Simulation summary

- Pt₂S₅TaTe (Cm): DFT (PBEsol) density of states within about 0.4 eV of the Fermi energy 0.289 states/eV per atom
- FeIr₁₂Mn₃ (Im3̄m): DFT (r2SCAN) density of states within about 0.4 eV of the Fermi energy 0.924 states/eV per atom, spin polarization near the Fermi level 52.37 %, maximum spin magnetic moment on a single atom 3.120 μ_B
- MgIrNiGa (F-43m), Co substituting for Ni, 1 in 8: HSE12 density of states within about 0.4 eV of the Fermi energy 0.245 states/eV per atom
- Mo₃Se₆TaTe₂ (P1), I substituting for Te (next to 1 Mo and 2 Ta), sublattice concentration 1/4: optB88-vdW density of states within about 0.4 eV of the Fermi energy 0.242 states/eV per atom
- IrTa (Pmma), vanadium substituting for Ir (site 2 of 2), 16.7% V-doped: DFT (r2SCAN) unit-cell edge length a 13.79 angstrom, cell parameter along the b axis 2.914 angstrom, length of lattice vector c 4.772 angstrom, mean distance between the dopant and its 12 nearest neighbours 2.869 angstrom, ΔV/V (per-atom volumes) 0.198 %
- CsRbTe₃ (Cc), neutral native Rb interstitial, 30-atom simulation cell: mTASK calculated widest DOS gap near the Fermi level EF 0.858 eV, calculated energy gap between occupied and unoccupied states 0.000 eV
- Ag₂GeHgTe₄(100) slab (I4̄2m), film thickness 15.8 Å: r2SCAN+D3(BJ) conduction band minimum below the vacuum level 4.93 eV
- S₃Tl₂Zr (P2₁/m), Ti substituting for Zr, sublattice concentration 1/4: r2SCAN+rVV10 unit-cell edge length a 7.866 angstrom, cell parameter along the b axis 3.732 angstrom, length of lattice vector c 10.21 angstrom, mean distance between the dopant and its 6 nearest neighbours 2.485 angstrom, ΔV/V (per-atom volumes) -2.049 %
- O₃PdTe (P2₁/m), two-dimensional (2D) nanosheet, thickness 1 layer: PBEsol+DMFT largest paramagnetic-state d-shell local moment at long times 0.016 μ_B, largest unscreened (instantaneous) d-shell local moment 0.797 μ_B
- Ca₂Cu₄Ge₄Y (C2/m), Hf substituting for Ca, sublattice concentration 1/6: hybrid DFT (HSE06) density of states within about 0.4 eV of the Fermi energy 0.276 states/eV per atom
- Au₃Ga₂Pd₃Sr₂ (C2/m): SCAN density of states within about 0.4 eV of the Fermi energy 0.371 states/eV per atom
- BrCl₂INb (Immm), neutral Cu at an interstitial site, 30-atom simulation cell: vdW-DF-cx total magnetization of the cell 0.908 μ_B, maximum spin magnetic moment on a single atom 0.244 μ_B
- NbWS3Se (Pm), sheet, 1 layer: TM (remark: doubtful) WF 5.61 eV
- Zr4CSb2As, (11-20) film, about 7 Å thick: hybrid DFT (HSE06) density of states within about 0.2 eV of the Fermi energy 0.508 states/eV per atom
- Al₅LaRh (P4/mmm), neutral La antisite on the Rh site, pure-element reservoirs, 28-atom supercell: DFT (r2SCAN) (remark: doubtful: a label or description may not fit the structure that was computed) E_form 3.90 eV
- Ir₂La₃PtSn₃ (P6̄2m): PET-OMAD-S (machine-learned potential) Voigt–Reuss–Hill shear modulus 38.75 GPa, Young's modulus E in the Hill approximation 103.7 GPa, elastic stiffness c11 154.3 GPa, elastic stiffness c12 78.95 GPa, elastic stiffness c13 85.25 GPa, elastic stiffness c33 155.1 GPa
- chalcopyrite CuAlS2 (I-42d): hybrid DFT (HSE06) calculated widest DOS gap near the Fermi level EF 3.180 eV, calculated energy gap between occupied and unoccupied states 3.180 eV; vs expt.: band gap = 3.46 eV (chalcopyrite)
- Al₂CoSi₂(010) slab (C2/m), film thickness 5.5 Å: HISS (remark: doubtful: it includes the strain energy of another functional's geometry) E_surf 1.61 J/m²
- CRhV₂ (R3m): MACE-MPA-0 (machine-learned potential) wavenumber of the lowest-lying optical phonon at the Brillouin zone centre (negative if imaginary) 100.8 1/cm
- Br₃ClPdTl₂ (Amm2), neutral Br vacancy defect (site 2 of 2), 28-atom simulation cell: DD-PBE0 (remark: doubtful) calculated widest DOS gap near the Fermi level EF 2.364 eV
- arsenopyrite-type AsFeSe(001) slab, film thickness 10.8 Å: DFT (PBEsol) (remark: doubtful: the cells may differ in a second way, such as a distortion that only some of them made, so their differences needn't come from the stated change) E_surf 1.03 J/m²
- Cu₂FeInSe₄(100) slab (I4̄2m), film thickness 8.5 Å: DFT (r2SCAN) magnetization M 0.46 Bohr magnetons per atom
- Sc2Pd2Ge3 (Cmcm), (110) surface, 7.8 Å film: DFT (r2SCAN) mean nearest-neighbor separation 2.557 angstrom, film thickness t from the outermost nuclear positions 6.728 angstrom, shortest interatomic distance 2.447 angstrom
- HfSiTa(001) slab (I4/mmm), film thickness 21.7 Å: TASK density of states within about 0.2 eV of the Fermi energy 0.432 states/eV per atom